Relaxed structures from a DFT study of these cases:
- Cu on In's site with added H near the interface of amorphous HfO2 on amorphous In2O3
- Cu on In's site near the interface of amorphous HfO2 on amorphous In2O3

They can include metastable forms and reference structures, such as a clean host or a free molecule. Learned potentials proposed many of the starting structures, and made any amorphous part.

A periodic cell (CuHHf40In51O158, charge +1), relaxed in r2SCAN:
251
Lattice="11 0 0 0 11 0 0 0 26.2338" pbc="T T T"
O 10.924 9.519 0.035
Hf 5.366 5.53 0.162
O 5.874 9.517 0.242
O 9.543 7.211 0.287
Hf 7.759 8.241 0.256
O 0.017 4.609 0.393
O 1.13 0.872 0.547
In 9.853 0.259 0.608
O 7.757 0.911 0.735
O 3.812 6.604 0.67
In 1.736 5.809 0.794
O 2.764 3.76 0.981
O 2.851 9.722 1.133
In 5.77 0.408 1.382
In 0.81 2.939 1.366
O 3.827 1.346 1.592
In 4.43 8.416 1.569
O 8.706 9.438 1.713
O 9.958 2.01 1.845
O 6.62 7.532 1.916
In 7.992 2.892 1.991
O 5.612 4.74 1.965
In 10.676 8.447 1.991
O 1.439 7.389 2.247
In 2.18 0.207 2.453
O 6.142 2.118 2.62
In 4.244 3.188 2.661
O 8.386 4.791 2.838
O 1.061 4.854 2.869
O 0.24 10.277 3.133
O 5.653 10.207 3.186
O 1.413 2.023 3.259
In 6.679 5.911 3.338
In 7.444 9.053 3.373
O 4.258 7.654 3.538
In 10.197 5.386 3.638
O 9.832 7.495 3.745
In 10.345 1.451 3.867
In 2.426 6.561 3.882
O 8.309 2.029 4.066
O 3.551 4.625 4.155
In 6.377 0.988 4.512
O 2.712 10.64 4.505
O 4.347 2.12 4.6
In 1.65 3.672 4.622
O 10.494 3.465 4.735
O 7.088 7.478 4.743
O 7.907 10.397 4.891
In 4.282 9.182 5.002
In 0.872 9.71 5.119
O 6.528 4.864 5.225
O 2.301 8.144 5.428
In 8.397 3.528 5.579
O 1.331 5.638 5.59
O 10.713 0.538 5.689
O 9.281 5.49 5.733
In 4.86 3.729 5.828
In 9.023 7.526 5.752
In 3.229 0.986 6.1
O 5.12 10.898 6.063
O 6.767 2.34 6.239
O 1.864 2.634 6.433
O 10.381 8.953 6.474
In 6.143 6.469 6.604
In 8.989 10.6 6.611
O 4.745 8.09 6.825
In 10.883 4.91 7.046
O 4.381 5.35 7.12
In 2.724 6.777 7.058
O 9.689 3.115 7.439
O 7.589 7.76 7.415
In 0.352 1.618 7.506
O 4.299 2.388 7.511
O 1.869 10.935 7.533
In 6.014 1.154 7.761
O 7.416 10.522 8.029
O 1.746 5.042 8.172
O 10.413 6.619 8.169
O 10.116 0.144 8.364
In 5.838 9.104 8.394
O 7.437 5.094 8.494
O 1.845 7.786 8.639
In 0.332 9.208 8.552
In 3.055 3.566 8.653
O 4.641 10.877 8.95
In 8.604 6.935 9.051
O 1.516 2.192 9.359
In 8.592 3.428 9.358
In 2.611 0.314 9.537
O 7.014 1.745 9.538
O 5.535 7.391 9.607
O 9.538 8.879 9.67
In 0.902 6.076 9.767
O 10.369 4.47 9.885
In 8.62 10.934 9.893
In 6.021 5.253 9.999
O 4.227 4.303 10.176
H 3.689 7.344 10.347
O 1.284 9.997 10.419
O 6.414 9.634 10.59
O 9.42 1.85 10.726
In 5.553 0.628 10.79
In 0.283 2.969 11.046
O 8.079 7.002 11.044
O 3.047 7.101 11.04
O 3.597 1.108 11.248
O 7.519 4.211 11.247
Cu 5.886 8.014 11.315
O 1.637 4.685 11.502
O 0.355 7.136 11.46
In 9.589 8.271 11.769
O 5.636 6.244 11.877
In 1.836 8.634 11.87
In 3.646 5.279 12.025
O 8.899 10.277 11.974
O 6.688 1.011 12.421
In 8.134 2.56 12.381
O 0.931 1.66 12.695
In 7.67 5.799 12.75
O 10.114 3.749 12.844
In 3.035 2.139 12.967
In 0.154 5.535 12.951
O 4.418 3.638 13.136
O 5.907 8.611 13.072
In 10.438 0.062 13.195
O 0.153 9.12 13.248
O 9.426 6.869 13.437
O 3.115 9.035 13.444
In 7.207 10.218 13.351
O 9.216 1.585 13.962
O 7.137 3.415 14.127
O 3.917 6.062 14.12
O 1.506 4.007 14.214
O 3.631 0.97 14.558
Hf 0.078 2.679 14.568
O 6.713 5.932 14.582
O 0.747 6.492 14.718
Hf 4.478 8.058 14.668
O 8.726 9.344 14.686
Hf 5.366 4.274 14.837
In 2.202 10.405 14.77
O 0.472 0.56 15.059
Hf 10.396 8.058 15.127
O 6.878 0.376 15.165
Hf 2.371 5.508 15.509
Hf 7.927 2.225 15.613
O 9.64 3.651 15.639
O 6.154 8.403 15.71
O 1.18 8.842 15.703
O 3.544 3.854 15.906
O 3.846 9.739 16.007
Hf 4.895 0.607 16.183
O 5.877 2.62 16.249
O 9.206 6.551 16.264
O 3.329 7.201 16.271
Hf 7.124 6.836 16.43
Hf 8.074 10.101 16.516
O 9.139 0.849 16.574
O 0.876 2.459 16.563
O 5.663 5.366 16.709
O 10.023 9.354 16.901
Hf 9.371 4.756 17.294
Hf 0.095 0.776 17.37
O 1.724 5.078 17.366
Hf 2.266 8.53 17.377
O 8.017 3.243 17.473
O 6.209 10.691 17.464
O 3.644 1.164 17.603
Hf 2.55 3.127 17.634
O 7.757 8.376 17.722
O 1.521 10.413 17.851
Hf 6.229 4.009 18.015
O 0.667 7.501 18.144
O 7.63 5.631 18.244
O 4.385 3.441 18.532
O 10.596 4.461 18.782
Hf 9.928 8.616 18.827
O 8.466 10.367 18.794
O 1.492 1.672 18.923
O 10.084 1.542 19.013
Hf 6.551 9.654 19.121
O 3.169 9.023 19.197
Hf 2.916 0.138 19.372
Hf 1.206 5.832 19.383
O 5.819 7.821 19.414
O 2.117 3.891 19.616
O 3.147 6.267 19.595
O 9.036 7.202 19.895
O 4.956 10.712 19.899
Hf 0.234 2.923 20.117
O 6.109 4.481 20.087
O 10.5 9.89 20.248
Hf 7.124 6.403 20.258
Hf 8.937 0.588 20.405
Hf 4.077 3.644 20.503
O 7.198 1.781 20.562
Hf 4.024 7.654 20.561
O 0.498 7.417 20.677
O 3.653 1.683 20.774
O 7.188 10.214 21.042
O 0.295 4.915 21.18
O 1.935 10.72 21.198
O 9.578 2.477 21.308
O 8.435 5.122 21.286
Hf 5.629 0.753 21.531
O 5.481 6.667 21.611
Hf 7.458 3.465 21.808
Hf 0.85 9.087 21.764
O 3.202 4.712 21.946
Hf 9.884 6.533 21.858
O 1.086 2.456 21.973
O 7.817 7.578 21.998
O 5.375 2.839 22.127
O 2.772 8.005 22.098
O 9.326 0.112 22.346
O 10.016 8.524 22.663
O 4.262 10.893 22.713
Hf 2.484 1.049 22.809
Hf 8.05 9.555 22.882
Hf 1.311 4.439 23.018
O 6.495 4.756 23.207
Hf 10.241 1.764 23.257
O 0.54 6.414 23.288
O 6.784 0.29 23.476
O 8.216 2.72 23.462
Hf 6.62 6.755 23.479
Hf 4.448 4.382 23.561
O 6.203 8.787 23.673
O 0.822 0.561 23.782
O 2.988 2.812 23.794
O 9.053 6.304 23.917
O 1.174 8.996 23.859
O 10.744 3.638 23.993
Hf 2.655 7.297 24.082
O 4.682 6.364 24.195
O 2.547 5.233 24.424
Hf 5.062 10.289 24.533
Hf 10.483 7.88 24.725
O 3.16 0.424 24.848
O 8.615 9.059 24.819
O 3.56 8.909 24.921
O 9.377 1.089 24.987
Hf 7.455 1.768 25.083
In 9.426 4.757 25.322
O 4.967 3.834 25.455
O 5.511 1.125 25.555
O 6.878 6.603 25.602
Hf 1.833 10.083 25.587
O 1.3 7.35 25.652
In 3.535 2.237 25.868
O 7.908 3.55 26.121

A periodic cell (CuHHf40In51O158, net moment 1 μB), relaxed in r2SCAN:
251
Lattice="11 0 0 0 11 0 0 0 26.2338" pbc="T T T"
O 10.922 9.514 0.031
Hf 5.386 5.539 0.185
Hf 7.751 8.236 0.242
O 5.883 9.517 0.22
O 9.542 7.196 0.27
O 0.02 4.611 0.393
O 1.123 0.865 0.547
In 9.855 0.257 0.606
O 7.757 0.904 0.729
O 3.822 6.608 0.658
In 1.746 5.808 0.783
O 2.756 3.757 0.98
O 2.856 9.715 1.129
In 5.765 0.404 1.369
In 0.804 2.94 1.376
O 3.818 1.339 1.582
In 4.439 8.417 1.585
O 8.703 9.415 1.7
O 9.949 2.011 1.84
O 6.595 7.502 1.879
In 7.984 2.902 1.998
O 5.601 4.735 1.983
In 10.679 8.43 1.985
O 1.451 7.381 2.239
In 2.175 0.197 2.453
O 6.132 2.109 2.606
In 4.228 3.178 2.659
O 1.055 4.846 2.869
O 8.356 4.803 2.851
O 5.633 10.17 3.138
O 0.231 10.263 3.12
O 1.407 2.011 3.256
In 6.637 5.923 3.373
In 7.439 9.047 3.356
O 4.261 7.612 3.537
In 10.185 5.37 3.642
O 9.859 7.478 3.743
In 10.328 1.437 3.862
In 2.412 6.539 3.888
O 8.294 2.037 4.053
O 3.538 4.608 4.158
In 6.365 0.977 4.493
O 2.705 10.604 4.489
O 4.329 2.102 4.58
In 1.63 3.659 4.632
O 10.477 3.448 4.708
O 7.097 7.496 4.724
O 7.923 10.424 4.829
In 4.284 9.134 5.011
In 0.865 9.685 5.112
O 6.512 4.882 5.26
O 2.295 8.118 5.426
In 8.385 3.522 5.578
O 1.317 5.615 5.601
O 10.712 0.521 5.676
O 9.286 5.472 5.742
In 9.007 7.505 5.74
In 4.851 3.706 5.818
O 5.106 10.876 6.017
In 3.21 0.959 6.081
O 6.736 2.34 6.208
O 1.839 2.601 6.424
O 10.372 8.932 6.456
In 8.987 10.584 6.579
In 6.149 6.392 6.754
O 4.75 8.036 6.809
In 10.87 4.896 7.085
O 4.347 5.282 7.15
In 2.733 6.761 7.069
O 9.671 3.086 7.418
O 7.615 7.751 7.405
In 0.34 1.585 7.519
O 4.275 2.343 7.486
O 1.855 10.902 7.517
In 5.999 1.126 7.727
O 7.399 10.519 7.929
O 1.745 5.027 8.179
O 10.41 6.615 8.191
O 10.095 0.107 8.363
In 5.859 9.076 8.405
O 7.405 5.098 8.461
In 3.073 3.558 8.642
O 1.837 7.777 8.635
In 0.317 9.19 8.554
O 4.637 10.837 8.925
In 8.595 6.928 9.066
In 8.571 3.391 9.34
O 1.532 2.163 9.35
In 2.623 0.277 9.517
O 7.004 1.761 9.482
O 5.541 7.343 9.531
O 9.545 8.85 9.692
O 10.379 4.426 9.821
In 0.913 6.065 9.777
In 8.556 10.855 9.89
In 6.017 5.263 10.021
O 4.242 4.243 10.182
H 3.75 7.33 10.379
O 1.288 9.98 10.425
O 6.617 9.745 10.483
O 9.42 1.8 10.718
In 5.596 0.617 10.756
In 0.28 2.953 11.022
O 3.064 7.081 11.031
O 8.075 6.981 11.061
O 3.628 1.048 11.227
O 7.564 4.184 11.199
Cu 5.957 8.029 11.323
O 1.638 4.673 11.498
O 0.356 7.122 11.47
In 9.581 8.251 11.794
O 5.65 6.133 11.922
In 1.843 8.609 11.871
In 3.667 5.256 12.021
O 8.91 10.259 12.018
O 6.673 1.038 12.432
In 8.147 2.548 12.359
O 0.956 1.664 12.685
O 10.125 3.731 12.82
In 7.65 5.752 12.761
In 3.072 2.084 12.926
In 0.16 5.52 12.963
O 5.834 8.717 13.139
In 10.467 0.079 13.152
O 4.392 3.614 13.168
O 0.142 9.114 13.262
In 7.206 10.24 13.362
O 9.421 6.84 13.45
O 3.076 9.006 13.471
O 9.217 1.587 13.956
O 7.155 3.491 14.102
O 3.935 6.055 14.148
O 1.473 4.042 14.238
O 3.623 0.963 14.56
Hf 0.084 2.678 14.565
O 6.71 5.994 14.61
O 0.755 6.523 14.708
Hf 4.521 8.071 14.653
O 8.69 9.305 14.735
Hf 5.35 4.319 14.832
In 2.195 10.394 14.775
O 0.469 0.558 15.043
Hf 10.395 8.066 15.123
O 6.879 0.403 15.175
Hf 2.367 5.535 15.518
Hf 7.922 2.259 15.585
O 9.651 3.672 15.626
O 1.164 8.848 15.728
O 6.119 8.41 15.826
O 3.537 3.877 15.921
O 3.842 9.753 16.012
Hf 4.89 0.612 16.176
O 5.876 2.648 16.224
O 9.234 6.577 16.291
O 3.316 7.208 16.291
Hf 7.128 6.856 16.449
Hf 8.077 10.137 16.528
O 9.128 0.893 16.568
O 0.874 2.445 16.563
O 5.659 5.385 16.724
O 10.054 9.463 16.929
Hf 9.384 4.768 17.287
Hf 0.08 0.756 17.364
O 1.697 5.083 17.369
Hf 2.27 8.536 17.382
O 8.015 3.265 17.451
O 6.204 10.708 17.47
O 3.652 1.181 17.604
Hf 2.543 3.137 17.627
O 7.82 8.397 17.751
O 1.545 10.431 17.852
Hf 6.225 4.017 18.006
O 7.636 5.639 18.249
O 0.655 7.519 18.158
O 4.381 3.45 18.534
O 10.588 4.462 18.792
Hf 9.908 8.63 18.809
O 8.445 10.411 18.803
O 1.494 1.68 18.93
O 10.089 1.541 19.016
Hf 6.547 9.672 19.124
O 3.175 9.032 19.207
Hf 2.917 0.152 19.366
Hf 1.198 5.84 19.385
O 5.829 7.829 19.405
O 2.115 3.901 19.619
O 3.143 6.272 19.593
O 9.059 7.191 19.9
O 4.956 10.73 19.901
Hf 0.236 2.927 20.115
O 6.112 4.486 20.084
Hf 7.137 6.408 20.245
O 10.488 9.886 20.246
Hf 8.936 0.602 20.411
Hf 4.075 3.657 20.503
O 7.197 1.792 20.568
Hf 4.028 7.658 20.553
O 0.52 7.413 20.697
O 3.652 1.698 20.78
O 7.181 10.224 21.049
O 0.292 4.919 21.186
O 1.932 10.731 21.197
O 9.579 2.486 21.31
O 8.431 5.13 21.295
Hf 5.626 0.765 21.534
O 5.489 6.667 21.598
Hf 7.453 3.475 21.812
Hf 0.852 9.094 21.759
Hf 9.889 6.538 21.855
O 1.086 2.466 21.978
O 3.201 4.721 21.953
O 7.82 7.592 21.989
O 5.373 2.848 22.131
O 2.786 8.016 22.097
O 9.328 0.119 22.35
O 10.02 8.53 22.661
O 4.262 10.901 22.713
Hf 2.482 1.054 22.809
Hf 8.052 9.56 22.879
Hf 1.31 4.445 23.022
O 6.492 4.759 23.215
Hf 10.242 1.775 23.259
O 0.548 6.42 23.294
O 6.786 0.297 23.482
O 8.215 2.725 23.463
Hf 6.615 6.761 23.461
Hf 4.447 4.39 23.571
O 6.203 8.793 23.665
O 0.82 0.57 23.781
O 2.989 2.817 23.799
O 9.06 6.308 23.906
O 1.178 9.003 23.853
O 10.741 3.648 23.997
Hf 2.661 7.301 24.076
O 4.676 6.378 24.173
O 2.546 5.237 24.434
Hf 5.063 10.292 24.531
Hf 10.487 7.883 24.718
O 3.158 0.425 24.848
O 8.617 9.061 24.814
O 3.562 8.914 24.913
O 9.38 1.097 24.988
Hf 7.458 1.772 25.085
In 9.423 4.777 25.331
O 4.963 3.853 25.469
O 5.508 1.137 25.55
O 6.885 6.598 25.578
Hf 1.835 10.079 25.589
O 1.307 7.362 25.65
In 3.534 2.241 25.866
O 7.906 3.558 26.125

A periodic cell (CuHHf40In51O158, charge +4, net moment 1 μB), relaxed in r2SCAN:
251
Lattice="11 0 0 0 11 0 0 0 26.2338" pbc="T T T"
O 10.87 9.485 0.027
Hf 7.706 8.148 0.223
Hf 5.536 5.494 0.306
O 9.511 7.178 0.318
O 5.833 9.487 0.264
O 1.082 0.787 0.544
O 10.947 4.546 0.468
In 1.81 5.621 0.548
In 9.778 0.204 0.599
O 3.844 6.449 0.59
O 7.72 0.875 0.714
O 2.701 3.642 0.979
In 0.751 2.796 1.241
O 2.704 9.573 1.201
In 5.759 0.352 1.394
In 4.364 8.307 1.406
O 3.803 1.25 1.589
O 6.465 7.233 1.663
O 8.631 9.381 1.692
O 9.903 1.95 1.845
In 10.648 8.409 1.917
In 7.947 2.878 2.014
O 5.586 4.613 2.08
O 1.478 7.282 2.114
In 2.148 0.173 2.462
O 6.132 2.029 2.64
In 4.214 3.063 2.684
O 1.105 5.121 2.848
O 8.268 4.741 3.003
O 0.214 10.241 3.089
O 1.398 2.061 3.2
O 5.639 10.2 3.261
In 6.523 5.939 3.417
O 4.269 7.565 3.418
In 7.47 9.178 3.37
In 10.142 5.414 3.549
O 10.018 7.525 3.744
In 10.335 1.464 3.865
In 2.474 6.51 3.867
O 8.3 2.018 4.089
O 3.535 4.521 4.158
O 7.159 7.558 4.535
O 2.703 10.615 4.503
In 6.387 0.98 4.575
O 4.395 2.009 4.649
O 10.494 3.519 4.615
In 1.611 3.675 4.608
In 4.269 9.109 4.871
O 7.894 10.422 4.994
In 0.827 9.656 5.054
O 2.276 8.113 5.34
O 6.449 4.99 5.374
In 8.338 3.617 5.472
O 9.253 5.544 5.648
O 1.351 5.63 5.578
O 10.735 0.543 5.674
In 8.977 7.582 5.659
In 4.827 3.714 5.812
In 3.255 0.911 6.135
O 6.751 2.389 6.235
O 5.134 10.701 6.2
O 1.897 2.623 6.391
O 10.401 8.947 6.49
O 4.66 7.93 6.673
In 9.022 10.624 6.673
In 10.798 5.038 6.975
In 6.085 6.359 7.018
In 2.682 6.754 7.019
O 4.234 5.219 7.222
O 7.566 7.972 7.192
O 9.697 3.194 7.378
In 0.38 1.677 7.468
O 4.253 2.354 7.492
O 1.943 10.934 7.582
In 5.763 9.397 7.858
In 6.077 1.453 7.953
O 1.577 5.07 8.141
O 7.487 10.827 8.237
O 10.241 0.156 8.343
O 10.128 6.573 8.279
In 2.988 3.655 8.507
In 0.441 9.263 8.526
O 7.304 5.304 8.578
O 1.845 7.72 8.679
O 4.778 0.014 9.063
In 8.284 7.258 9.066
O 5.994 7.803 9.199
O 1.495 2.243 9.324
In 8.701 3.591 9.28
O 6.758 2.578 9.549
In 2.656 0.434 9.565
In 0.686 6.08 9.719
O 9.599 8.918 9.681
In 8.897 10.987 9.947
O 4.037 4.305 10.149
O 10.387 4.457 10.054
In 6.034 4.57 10.126
H 3.292 7.617 10.053
O 1.333 10.055 10.37
O 9.398 1.933 10.62
In 5.457 0.669 10.966
O 3.537 7.614 11.003
In 0.36 2.916 11.083
Cu 5.801 7.924 11.065
O 7.767 7.483 11.181
O 3.53 1.257 11.318
O 7.754 4.41 11.369
O 0.449 7.208 11.442
O 1.635 4.798 11.504
O 6.033 9.724 11.502
O 5.619 6.11 11.621
In 9.656 8.329 11.783
In 1.9 8.735 11.846
In 3.611 5.435 11.928
O 8.974 10.339 11.965
O 6.829 1.226 12.317
In 8.298 2.702 12.418
In 7.521 6 12.74
O 0.932 1.601 12.76
O 10.226 3.714 12.891
In 0.16 5.558 12.911
In 2.999 2.314 13.064
O 4.446 3.799 13.137
In 7.2 10.347 13.214
O 9.405 6.857 13.339
O 0.215 9.076 13.251
O 3.159 9.198 13.427
In 10.354 10.941 13.456
O 3.493 6.342 13.896
O 6.116 8.556 13.854
O 9.25 1.596 14.007
O 7.221 3.403 14.226
O 1.623 3.919 14.173
O 6.429 5.962 14.512
O 3.692 1.026 14.566
Hf 0.126 2.659 14.581
O 8.877 9.461 14.596
Hf 4.236 8.07 14.683
O 0.618 6.344 14.816
In 2.229 10.504 14.79
Hf 5.433 4.138 14.87
O 6.924 0.331 15.112
Hf 10.418 8.008 15.136
O 0.492 0.563 15.171
O 6.309 8.476 15.338
Hf 2.354 5.461 15.484
Hf 7.983 2.15 15.659
O 9.684 3.573 15.691
O 1.21 8.845 15.675
O 3.586 3.863 15.903
O 9.06 6.411 16.143
O 3.83 9.708 16.054
Hf 4.928 0.628 16.208
O 5.907 2.534 16.284
O 3.376 7.13 16.318
Hf 7.096 6.721 16.394
Hf 8.1 10.029 16.48
O 9.203 0.744 16.614
O 0.953 2.501 16.573
O 5.713 5.235 16.718
O 9.852 8.936 16.918
Hf 9.373 4.71 17.303
Hf 0.142 0.868 17.43
O 1.771 5.059 17.375
Hf 2.306 8.545 17.375
O 8.056 3.178 17.52
O 7.226 8.385 17.467
O 6.3 10.825 17.466
O 3.589 1.107 17.582
Hf 2.596 3.139 17.665
O 1.334 10.326 17.971
Hf 6.279 3.934 18.083
O 0.775 7.444 18.103
O 7.638 5.612 18.24
O 4.431 3.358 18.572
O 10.625 4.466 18.777
O 8.537 10.171 18.785
O 1.502 1.687 18.947
O 10.066 1.567 19.031
Hf 10.18 8.624 18.967
Hf 6.545 9.676 19.094
O 3.21 9.049 19.165
Hf 2.923 0.15 19.412
Hf 1.254 5.814 19.36
O 5.829 7.873 19.496
O 2.15 3.894 19.637
O 3.181 6.264 19.609
O 9.001 7.308 19.812
O 4.967 10.755 19.886
Hf 0.228 2.943 20.143
O 6.131 4.482 20.105
Hf 7.136 6.425 20.243
Hf 8.943 0.551 20.413
O 10.537 9.998 20.373
Hf 4.098 3.661 20.542
O 7.212 1.799 20.566
O 0.447 7.516 20.582
Hf 4.029 7.675 20.565
O 3.652 1.696 20.801
O 7.202 10.234 21.025
O 0.303 4.943 21.169
O 1.975 10.719 21.221
O 9.586 2.472 21.331
O 8.464 5.143 21.254
Hf 5.644 0.774 21.534
O 5.463 6.629 21.563
Hf 7.479 3.486 21.816
Hf 0.871 9.12 21.823
Hf 9.9 6.549 21.853
O 1.101 2.479 21.984
O 3.206 4.713 21.999
O 7.82 7.561 22.001
O 5.391 2.844 22.142
O 2.765 8.051 22.088
O 9.274 0.14 22.379
O 10.012 8.529 22.674
O 4.268 10.913 22.724
Hf 2.493 1.065 22.818
Hf 8.039 9.556 22.886
Hf 1.326 4.447 23.011
O 6.489 4.77 23.2
O 0.654 6.468 23.186
Hf 10.243 1.769 23.267
Hf 6.502 6.786 23.407
O 6.782 0.309 23.498
O 8.233 2.781 23.503
Hf 4.466 4.378 23.614
O 6.16 8.818 23.631
O 0.813 0.542 23.752
O 3.025 2.801 23.819
O 9.224 6.264 23.912
O 1.163 8.997 23.891
O 10.787 3.632 24.022
O 4.586 6.401 24.053
Hf 2.632 7.285 24.058
O 2.489 5.206 24.522
Hf 5.032 10.295 24.527
Hf 10.463 7.853 24.721
O 8.573 9.01 24.812
O 3.136 0.399 24.873
O 9.373 1.119 25.007
O 3.537 8.886 24.973
Hf 7.438 1.765 25.077
In 9.4 4.695 25.306
O 6.903 6.552 25.449
O 4.987 3.87 25.515
O 5.492 1.118 25.565
O 1.259 7.306 25.647
Hf 1.798 10.063 25.592
In 3.584 2.219 25.863
O 7.843 3.576 26.171

A periodic cell (CuHHf40In51O158, charge +3), relaxed in r2SCAN:
251
Lattice="11 0 0 0 11 0 0 0 26.2338" pbc="T T T"
O 10.903 9.518 0.021
Hf 5.425 5.534 0.21
Hf 7.731 8.22 0.25
O 5.855 9.523 0.241
O 9.526 7.215 0.299
O 10.96 4.595 0.425
O 1.105 0.858 0.542
In 9.83 0.252 0.612
O 3.8 6.556 0.591
O 7.74 0.902 0.727
In 1.728 5.759 0.747
O 2.728 3.73 0.974
O 2.825 9.718 1.134
In 0.784 2.908 1.345
In 5.753 0.393 1.383
In 4.373 8.367 1.484
O 3.808 1.322 1.583
O 8.676 9.425 1.707
O 6.529 7.442 1.807
O 9.934 2.004 1.85
In 10.68 8.424 1.945
In 7.963 2.874 1.994
O 5.568 4.71 2.007
O 1.452 7.37 2.177
In 2.169 0.196 2.462
O 6.124 2.091 2.628
In 4.224 3.129 2.663
O 1.036 4.855 2.873
O 8.263 4.706 3.045
O 0.216 10.273 3.101
O 5.637 10.211 3.23
O 1.395 2.01 3.253
In 7.431 9.087 3.342
In 6.527 5.944 3.398
O 4.233 7.555 3.458
In 10.15 5.401 3.583
O 9.899 7.512 3.735
In 2.37 6.519 3.829
In 10.334 1.436 3.866
O 8.293 1.949 4.057
O 3.525 4.529 4.157
In 6.382 0.943 4.54
O 2.708 10.591 4.508
O 4.387 1.983 4.634
In 1.594 3.652 4.614
O 7.066 7.532 4.63
O 10.449 3.47 4.734
In 4.247 9.073 4.917
O 7.87 10.348 4.988
In 0.822 9.656 5.057
O 6.424 4.935 5.332
In 8.316 3.588 5.419
O 2.251 8.105 5.376
O 1.301 5.629 5.556
O 10.738 0.53 5.686
O 9.199 5.54 5.656
In 8.938 7.584 5.681
In 4.796 3.688 5.79
In 3.248 0.896 6.128
O 6.756 2.351 6.207
O 5.124 10.674 6.216
O 1.901 2.622 6.413
O 10.376 8.941 6.487
O 4.641 7.909 6.737
In 9.009 10.631 6.652
In 10.756 4.992 6.948
In 6.083 6.331 6.925
In 2.646 6.727 7.012
O 4.215 5.203 7.201
O 7.514 7.935 7.249
O 9.667 3.164 7.429
In 0.365 1.68 7.471
O 4.251 2.344 7.485
O 1.937 10.928 7.593
In 6.069 1.42 7.907
In 5.756 9.371 7.896
O 1.538 5.045 8.134
O 7.482 10.811 8.228
O 10.227 0.164 8.333
O 10.099 6.531 8.25
In 2.971 3.644 8.485
In 0.441 9.282 8.512
O 7.263 5.266 8.552
O 1.8 7.699 8.667
O 4.766 0.007 9.06
In 8.292 7.219 9.089
O 1.488 2.236 9.335
In 8.664 3.564 9.299
O 6.029 7.88 9.347
In 2.662 0.432 9.575
O 6.673 2.505 9.583
In 0.634 6.069 9.703
O 9.623 8.923 9.662
In 8.894 10.949 9.935
O 4.012 4.307 10.137
O 10.333 4.457 10.099
In 5.998 4.591 10.097
H 3.083 7.501 10.057
O 1.331 10.06 10.376
O 9.368 1.911 10.628
In 5.513 0.768 10.894
O 3.316 7.467 11.01
In 0.347 2.916 11.083
O 8.021 7.297 11.162
Cu 5.814 8.007 11.151
O 3.563 1.26 11.318
O 7.67 4.343 11.374
O 6.149 9.752 11.38
O 1.618 4.738 11.526
O 5.622 6.218 11.547
O 0.436 7.167 11.452
In 9.694 8.314 11.788
In 1.869 8.727 11.849
In 3.589 5.453 11.901
O 8.993 10.329 11.972
O 6.803 1.2 12.365
In 8.294 2.67 12.428
In 7.588 5.981 12.708
O 0.925 1.596 12.76
O 10.204 3.71 12.911
In 0.159 5.548 12.924
In 3.004 2.324 13.046
O 4.46 3.816 13.102
In 7.232 10.339 13.223
O 0.231 9.077 13.261
O 9.446 6.865 13.436
O 3.167 9.205 13.41
In 10.379 10.946 13.443
O 6.101 8.549 13.758
O 3.541 6.321 13.905
O 9.253 1.579 14.019
O 7.223 3.366 14.223
O 1.628 3.905 14.183
O 6.493 5.928 14.468
O 3.695 1.037 14.563
Hf 0.125 2.656 14.588
O 8.882 9.46 14.608
Hf 4.227 8.077 14.674
Hf 5.446 4.136 14.839
O 0.662 6.343 14.824
In 2.241 10.506 14.788
O 6.934 0.32 15.122
Hf 10.428 7.988 15.137
O 0.502 0.562 15.175
O 6.29 8.443 15.251
Hf 2.382 5.453 15.485
Hf 7.987 2.146 15.673
O 9.68 3.57 15.702
O 1.23 8.846 15.677
O 3.604 3.846 15.889
O 3.849 9.712 16.05
Hf 4.937 0.633 16.205
O 9.088 6.411 16.168
O 5.915 2.538 16.28
O 3.387 7.135 16.314
Hf 7.115 6.716 16.354
Hf 8.121 10.037 16.49
O 9.218 0.749 16.624
O 0.954 2.503 16.577
O 5.721 5.247 16.677
O 9.86 8.93 16.924
Hf 9.373 4.709 17.317
Hf 0.159 0.863 17.433
O 1.801 5.057 17.374
O 7.183 8.392 17.409
Hf 2.318 8.54 17.381
O 8.053 3.176 17.535
O 6.311 10.841 17.471
O 3.596 1.103 17.579
Hf 2.606 3.13 17.659
O 1.351 10.32 17.974
Hf 6.278 3.954 18.065
O 0.79 7.439 18.107
O 7.629 5.622 18.222
O 4.441 3.36 18.556
O 10.641 4.468 18.772
O 8.538 10.155 18.775
O 1.513 1.68 18.945
O 10.078 1.564 19.026
Hf 10.193 8.617 18.971
Hf 6.542 9.672 19.087
O 3.222 9.039 19.176
Hf 2.933 0.139 19.417
Hf 1.274 5.811 19.364
O 5.836 7.867 19.501
O 2.162 3.886 19.624
O 3.199 6.268 19.611
O 8.997 7.308 19.793
O 4.978 10.751 19.881
Hf 0.241 2.941 20.142
O 6.133 4.492 20.094
Hf 7.135 6.429 20.259
Hf 8.95 0.55 20.404
O 10.543 9.997 20.369
Hf 4.113 3.647 20.529
O 7.221 1.796 20.551
O 0.45 7.516 20.587
Hf 4.045 7.663 20.595
O 3.658 1.687 20.796
O 7.211 10.231 21.011
O 0.327 4.949 21.156
O 8.478 5.141 21.244
O 1.984 10.709 21.219
O 9.592 2.477 21.317
Hf 5.659 0.768 21.538
O 5.482 6.644 21.61
Hf 7.495 3.479 21.803
Hf 0.882 9.117 21.834
Hf 9.898 6.556 21.86
O 1.107 2.477 21.973
O 3.223 4.715 21.956
O 7.836 7.569 21.986
O 5.404 2.844 22.125
O 2.759 8.012 22.107
O 9.281 0.148 22.365
O 10.017 8.541 22.673
O 4.276 10.904 22.709
Hf 2.51 1.071 22.814
Hf 8.044 9.565 22.883
Hf 1.331 4.456 23.008
O 6.516 4.769 23.192
O 0.579 6.45 23.22
Hf 10.248 1.772 23.265
O 6.786 0.306 23.473
O 8.233 2.757 23.48
Hf 6.604 6.769 23.464
Hf 4.469 4.4 23.58
O 6.185 8.805 23.635
O 0.824 0.546 23.743
O 3.018 2.824 23.797
O 9.112 6.296 23.902
O 1.177 8.999 23.893
O 10.771 3.649 23.988
Hf 2.657 7.296 24.105
O 4.675 6.384 24.161
O 2.541 5.233 24.438
Hf 5.053 10.298 24.529
Hf 10.469 7.88 24.732
O 3.155 0.437 24.842
O 8.586 9.045 24.81
O 3.553 8.917 24.945
O 9.381 1.11 24.996
Hf 7.451 1.775 25.082
In 9.412 4.729 25.297
O 4.983 3.862 25.477
O 6.906 6.584 25.545
O 5.505 1.135 25.552
O 1.263 7.306 25.636
Hf 1.818 10.114 25.592
In 3.553 2.251 25.862
O 7.882 3.564 26.143
